DFT results

crystal  space group  case  method  result
MgZnTe2  P-4m2  light: 520, lifetime: 1, gap: HSE06, bands: semilocal  AMSET (on r²SCAN's bands)  mobility of electrons in the cell 308.0 cm²/(V s); mobility of holes in the cell 35.9 cm²/(V s)
Ti3Mn3GeSi2  P-6  -  r²SCAN+DMFT at 600 K with a fixed double counting, paramagnetic  paramagnet's gap by DMFT 0.0 eV; largest instantaneous local moment along one axis by DMFT 2.16 μB; paramagnet's largest lasting local moment along one axis by DMFT 0.94 μB